Crystal; Space group; System; Method; Remark; Result
zinc blende aluminum antimonide; -; interstitial boron (B(i)); HSE06; "a charge may not be stable; a lower state may be missing; spin-orbit coupling matters here, and is left out; this method missed its lab check"; "transition level above valence band (-1/-2) 1.57 eV; transition level below conduction band (-1/-2) 0.19 eV"
monoclinic hafnia; P2_1/c; nitrogen–tantalum defect pair (NO–TaHf), most stable configuration of each charge state; DD-r2SCAN; "the pair may not be bound; its two charges lie on unlike sites or axes; not checked against measurements"; "transition level above valence band (+3/0) 1.82 eV; pressure coefficient of the transition level's height above the valence band (+3/0) -3 meV/GPa; pressure coefficient of the transition level's depth below the conduction band (+3/0) 11 meV/GPa"
Sn adatom defect on a suspended 1T-PtSe2 monolayer; -; -; rev-vdW-DF2; such values missed their lab check; "transition level above valence band (+2/+1) -0.23 eV; transition level below conduction band (+2/+1) 1.53 eV; transition level relative to the vacuum level (+2/+1) -6.09 eV; transition level above valence band (+1/0) 0.29 eV; transition level below conduction band (+1/0) 1.01 eV; transition level relative to the vacuum level (+1/0) -5.57 eV"
bixbyite In2O3; Ia-3; Rh on In's site, on the In site with 6 O neighbours at a mean 2.18 Å, net spin 1 μB at charge +1 and 0 μB at charge 0; HSE06; -; "transition level above valence band (+1/0) 1.40 eV; transition level below conduction band (+1/0) 1.21 eV"
wurtzite gallium nitride; -; indium–vacancy defect pair (InGa–VN), most stable configuration of each charge state; HSE06; not checked against measurements; "transition level above valence band (+1/0) 3.08 eV; pressure coefficient of the transition level's height above the valence band (+1/0) -2 meV/GPa; pressure coefficient of the transition level's depth below the conduction band (+1/0) 41 meV/GPa"
C; Fd-3m; Au on C's site, net spin 3 μB at charge 0 and 2 μB at charge -1; DD-r2SCAN; -; "transition level above valence band (0/-1) 3.66 eV; transition level below conduction band (0/-1) 1.92 eV"
Al8SbAs7; F-43m; Se on As's site, an ordered alloy, on the 24g site with 4 Al neighbours at a mean 2.47 Å; r2SCAN with HSE06 band edges + a hydrogenic model with r2SCAN's band mass; this method missed its lab check; "transition level above valence band (+1/0) 1.62 eV; transition level below conduction band (+1/0) 0.03 eV"
beta-silicon nitride; P6_3/m; titanium–hydrogen defect pair (Ti(Si)–H(i)), spin magnetic moments of 1 and 0 μB in charge states 0 and -1, respectively, metastable in charge state 0; DD-r2SCAN; -; "transition level above valence band (0/-1) 2.63 eV; transition level below conduction band (0/-1) 4.32 eV"
single interstitial Ti atom in a-Si4O5N2; -; mean over the most stable site of each cell; r2SCAN; "not checked against measurements; a learned potential made the glass; charge or spin leaves the guest in some cells"; "transition level above valence band (+3/+2) 0.17 eV; transition level above valence band (+2/+1) 1.44 eV"
ordered Hf0.5Zr0.5O2; P-1; interstitial palladium (Pd(i)), alloy with an ordered atomic arrangement; r2SCAN with HSE06 band edges; "a lower state may be missing; less sure for a partly filled d or f shell; a charge may not be stable; the carriers may be the host's own; the host's gap may be too narrow"; "transition level above valence band (-2/-3) 5.37 eV; transition level below conduction band (-2/-3) 0.01 eV"
alpha-aluminum oxide; -; hafnium–lanthanum defect pair (HfAl–LaAl), most stable configuration of each charge state; DD-r2SCAN; "its two charges lie on unlike sites or axes; not checked against measurements"; "transition level above valence band (0/-1) 8.61 eV; pressure coefficient of the transition level's height above the valence band (0/-1) 20 meV/GPa; pressure coefficient of the transition level's depth below the conduction band (0/-1) 30 meV/GPa"
rhombohedral BTO; R3m; nitrogen on the oxygen site (NO); DD-RSH-CAM; "an unsure finite-size correction; this method missed its lab check"; "transition level above valence band (+5/+4) 1.44 eV; transition level below conduction band (+5/+4) 3.75 eV"
monoclinic zirconium dioxide; P2_1/c; palladium on the zirconium site (PdZr), total magnetization (μB): 0 for q = 0, 1 for q = -1; HISS; this method missed its lab check; "transition level above valence band (0/-1) 2.59 eV; transition level below conduction band (0/-1) 3.54 eV"
single interstitial Rh atom in a-CaMgSi2O6; -; mean over the most stable site of each cell; DD-PBE0 on r2SCAN geometries; "not checked against measurements; a learned potential made the glass"; "transition level above valence band (+3/+2) 2.99 eV; transition level above valence band (+2/+1) 4.06 eV; transition level above valence band (+1/0) 4.98 eV; transition level above valence band (0/-1) 5.06 eV"
Al7BN8; Cm; interstitial manganese (Mn(i)), alloy with an ordered atomic arrangement; DD-RSH-CAM; "a lower state may be missing; less sure for a partly filled d or f shell; the carriers may be the host's own; a charge may not be stable; this method missed its lab check"; "transition level above valence band (-1/-3) 5.57 eV; transition level below conduction band (-1/-3) 0.33 eV"
ordered Mg0.5Zn0.5Se; P-4m2; copper on the magnesium site (CuMg), alloy with an ordered atomic arrangement; DD-RSH-CAM; "less sure for a partly filled d or f shell; this method missed its lab check"; "transition level above valence band (0/-1) 2.28 eV; transition level below conduction band (0/-1) 1.48 eV"
rhombohedral bismuth telluride; R-3m; hafnium on the bismuth site (HfBi); DD-RSH-CAM + a hydrogenic model with r2SCAN's band mass; "spin-orbit coupling matters here, and is left out; less sure for a partly filled d or f shell; this method missed its lab check"; "transition level above valence band (+1/0) 0.70 eV; transition level below conduction band (+1/0) 0.00 eV"
wurtzite aluminum nitride; -; boron–scandium defect pair (BAl–ScAl), most stable configuration of each charge state; DD-r2SCAN; "its two charges lie on unlike sites or axes; not checked against measurements"; "transition level above valence band (+1/0) 1.41 eV; pressure coefficient of the transition level's height above the valence band (+1/0) -37 meV/GPa; pressure coefficient of the transition level's depth below the conduction band (+1/0) 81 meV/GPa"
rhombohedral LAO; -; vanadium on the aluminum site, total magnetization (μB): 2 for q = 0, 3 for q = -1; HISS; this method missed its lab check; "transition level above valence band (0/-1) 4.83 eV; transition level below conduction band (0/-1) 1.33 eV"
oxygen interstitial (O_i) in amorphous Ga-Zn oxide with Ga:Zn = 1:1; -; at a site where it rests at charge 0 as a peroxide ion, with O bonded to Zn at 1.96 Å, Zn at 2.07 Å, and O bonded to Zn at 2.03 Å, Zn at 2.16 Å, Zn at 2.19 Å, Zn at 2.42 Å; HSE06 (relaxed in HSE06); "a learned potential made the glass; not checked against measurements, and a related check on crystals missed; one site in one model; may include the glass's own relaxation"; transition level above valence band (0/-2) 1.20 eV
alpha-quartz GeO2; P3121; vacancy of O, net spin 1 μB at charge +1 and 0 μB at charge 0, in a metastable form at charge 0; HISS; "one charge is never the lowest (negative U); this method missed its lab check"; "transition level above valence band (+1/0) 4.47 eV; transition level below conduction band (+1/0) 2.44 eV"
sellaite (magnesium fluoride); -; lead on the magnesium site (PbMg); HSE06; "spin-orbit coupling matters here, and is left out; the host's gap may be too narrow"; "transition level above valence band (+2/+1) 2.34 eV; transition level below conduction band (+2/+1) 7.13 eV; transition level above valence band (+1/0) 2.90 eV; transition level below conduction band (+1/0) 6.56 eV; transition level above valence band (0/-1) 9.18 eV; transition level below conduction band (0/-1) 0.29 eV"
ordered Mg0.125Zn0.875Se; F-43m; germanium on the magnesium site (GeMg), alloy with an ordered atomic arrangement; r2SCAN with HSE06 band edges; the host's gap may be too narrow; "transition level above valence band (+2/+1) 1.16 eV; transition level below conduction band (+2/+1) 1.34 eV; transition level above valence band (+1/0) 1.49 eV; transition level below conduction band (+1/0) 1.01 eV"
ordered AlSb0.75As0.25; P-43m; barium on the aluminum site (BaAl), alloy with an ordered atomic arrangement; DD-RSH-CAM; "spin-orbit coupling matters here, and is left out; this method missed its lab check"; "transition level above valence band (0/-1) 0.59 eV; transition level below conduction band (0/-1) 0.88 eV"
ordered Ga0.5Al0.5Sb; P-4m2; ruthenium on the gallium site (RuGa), alloy with an ordered atomic arrangement; HSE06; "spin-orbit coupling matters here, and is left out; less sure for a partly filled d or f shell; a charge may not be stable"; "transition level above valence band (-1/-2) 1.05 eV; transition level below conduction band (-1/-2) 0.04 eV"
2H-MoTe2; P63/mmc; F on Te's site; G₀W₀@r2SCAN + r2SCAN+rVV10 relaxation energies; "not converged with the cell's size; not checked against measurements"; transition level above valence band (+1/0) 0.69 eV
α-MoO3; Pnma; B on Mo's site; r2SCAN+rVV10 with HSE06 band edges; "the host's gap is unsure; the carriers probably lie mostly on the host's atoms"; "transition level above valence band (-1/-3) 2.55 eV; transition level below conduction band (-1/-3) 0.70 eV"
germanium-I; -; arsenic–phosphorus defect pair (AsGe–PGe), total magnetization (μB): 0 for q = +2, 1 for q = +1; HISS; "the pair isn't bound at some charges; this method missed its lab check"; "transition level above valence band (+2/+1) 0.37 eV; transition level below conduction band (+2/+1) 0.69 eV"
cubic yttria; -; fluorine on the oxygen site (FO), spin magnetic moments of 1 and 0 μB in charge states 0 and -1, respectively, metastable in charge state -1; DD-r2SCAN; the host itself traps this carrier about as well; "transition level above valence band (0/-1) 6.38 eV; transition level below conduction band (0/-1) 0.44 eV"
wurtzite ZnO; P63mc; As on O's site, net spin 1 μB at charge +4 and 0 μB at charge +3; HISS; "it has rearranged away from the named sites; one charge is never the lowest (negative U); the same atoms are lower as another defect; an unsure charge correction; this method missed its lab check"; "transition level above valence band (+4/+3) 0.91 eV; transition level below conduction band (+4/+3) 2.55 eV"
α-quartz silica; -; fluorine–hafnium defect pair (FO–HfSi), spin magnetic moments of 1 and 0 μB in charge states 0 and -1, respectively, metastable in charge state 0; DD-r2SCAN; "one charge is never the lowest (negative U); it has rearranged away from the named sites"; "transition level above valence band (0/-1) 6.19 eV; transition level below conduction band (0/-1) 4.39 eV"
wurtzite cadmium selenide; P6_3mc; rhenium on the cadmium site (ReCd); r2SCAN+rVV10 with HSE06 band edges; "spin-orbit coupling matters here, and is left out; less sure for a partly filled d or f shell"; "transition level above valence band (+2/+1) 0.71 eV; transition level below conduction band (+2/+1) 0.87 eV; transition level above valence band (+1/0) 1.43 eV; transition level below conduction band (+1/0) 0.15 eV"